Simulation summary

A substitutional aluminum impurity in beta-tin [I4₁/amd, #141] (3.12% Al doping) was studied in DFT-PBE, where its average DOS within approximately ±0.4 eV of the Fermi level equals 0.526 states/eV per atom.

An iodine-on-tellurium substitution in hafnium silicon telluride (HfSiTe) [P4/nmm, #129] (1 of 8 replaced) was studied in r2SCAN+rVV10, where its average DOS within approximately ±0.4 eV of the Fermi level equals 0.223 states/eV per atom.

Within DFT-PBE, C1 Ge3 Si2 [Cm, #8] is found to have an average DOS within approximately ±0.4 eV of the Fermi level of 0.114 states/eV per atom.

Within PBE+D3, a neutral calcium-on-lanthanum antisite defect in Ca3 La3 Pb2 [R3̄m, #166] (simulation box of 32 atoms) is found to have an average DOS within approximately ±0.4 eV of the Fermi level of 0.816 states/eV per atom.

Within DFT-PBE, As substituting for Se (site 1 of 2) in Pt2SSe2Te [Pm] (1 in 8) is found to have an average DOS within approximately ±0.4 eV of the Fermi level of 0.286 states/eV per atom.

Within DFT-PBE, a neutral Pt interstitial in CoPtSi4 [R-3m] (24-atom cell) is found to have an average DOS within approximately ±0.4 eV of the Fermi level of 0.222 states/eV per atom.

A neutral silver monovacancy (next to 4 Ag and 8 Au) in Ag3 Au5 [I4/mmm, #139] (simulation box of 32 atoms) was studied in optB88-vdW, where its average DOS within approximately ±0.4 eV of the Fermi level equals 0.261 states/eV per atom.

Within DFT-PBEsol, a neutral Ti interstitial in Ba2TiTaO6 [P4/mmm] (30-atom cell) is found to have an average DOS within approximately ±0.4 eV of the Fermi level of 0.307 states/eV per atom.

Within rSCAN, C2 Ti1 W1 [P6̄m2, #187] is found to have an average DOS within approximately ±0.4 eV of the Fermi level of 0.377 states/eV per atom.

La substituting for Sr in SrPd2As2 [I4/mmm] (1 in 5) was studied in DFT-PBEsol, where its average DOS within approximately ±0.4 eV of the Fermi level equals 0.406 states/eV per atom.

GaAlPSb [R3m] was studied in DFT-PBEsol, where its average DOS within approximately ±0.4 eV of the Fermi level equals 0.061 states/eV per atom.

Within DFT-PBEsol, a freestanding sheet of Cr1 Nb1 Se4 is found to have an average DOS within approximately ±0.4 eV of the Fermi level of 0.436 states/eV per atom, a spin polarization around the Fermi energy of 6.79 % and a maximum spin magnetic moment on a single atom of 2.246 μ_B.

Within DFT-r2SCAN, Ge1 O8 Ru2 Ti1 [Immm, #71] is found to have an average DOS within approximately ±0.4 eV of the Fermi level of 0.233 states/eV per atom, a spin polarization around the Fermi energy of -68.08 % and a maximum spin magnetic moment on a single atom of 1.460 μ_B.

Sb substituting for Nb (site 2 of 2) in TaNb2WO8 [Cmm2] (25% Sb) was studied in DFT-PBEsol, where its average DOS within approximately ±0.4 eV of the Fermi level equals 0.352 states/eV per atom.

Within optB88-vdW, S4 Sn1 Ta1 [P2/m, #10] is found to have an average DOS within approximately ±0.4 eV of the Fermi level of 0.317 states/eV per atom.

A niobium-on-zirconium substitution in zirconium nitride (ZrN) [P6₃/mmc, #194] (1 of 18 replaced) was studied in DFT-r2SCAN, where its average DOS within approximately ±0.4 eV of the Fermi level equals 0.270 states/eV per atom.

vanadium nitride (VN) [P6₃/mmc, #194] was studied in rSCAN, where its average DOS within approximately ±0.4 eV of the Fermi level equals 0.501 states/eV per atom.

Within DFT-PBE, a freestanding sheet of ordered Zr₀.₅Ti₀.₅Te₂ is found to have an average DOS within approximately ±0.4 eV of the Fermi level of 0.424 states/eV per atom.

Within DFT-PBEsol, In1 La1 Pt4 [F4̄3m, #216] is found to have an average DOS within approximately ±0.4 eV of the Fermi level of 0.441 states/eV per atom.

Within vdW-DF-C09, Sb substituting for As in Ga2NAs [R3m] (1 in 7) is found to have an average DOS within approximately ±0.4 eV of the Fermi level of 0.165 states/eV per atom.

A neutral carbon monovacancy in C1 Hf1 N1 Ti1 [R3m, #160] (simulation box of 28 atoms) was studied in rev-vdW-DF2, where its average DOS within approximately ±0.4 eV of the Fermi level equals 0.315 states/eV per atom.

Within optB88-vdW, a chlorine-on-sulfur substitution (site 1 of 4) in S8 W3 Zr1 [P6̄m2, #187] (1 of 24 replaced) is found to have an average DOS within approximately ±0.4 eV of the Fermi level of 0.185 states/eV per atom.

Within DFT (LDA), a manganese-on-chromium substitution in Cr1 Si4 W1 [C2/m, #12] (1 of 6 replaced) is found to have an average DOS within approximately ±0.4 eV of the Fermi level of 0.211 states/eV per atom, a total spin moment ms of the cell of 0.002 μ_B and a maximum spin magnetic moment on a single atom of 0.001 μ_B.

Within DFT-PBEsol, molybdenum monoboride (MoB) [I4₁/amd, #141] is found to have an average DOS within approximately ±0.4 eV of the Fermi level of 0.351 states/eV per atom.